DFT results

## trigonal Cd₄Mg₂S₅Te (P3m1, #156)
PET-MAD-S 1.6+D3(BJ) (machine-learned potential) results
bulk modulus K: 56 GPa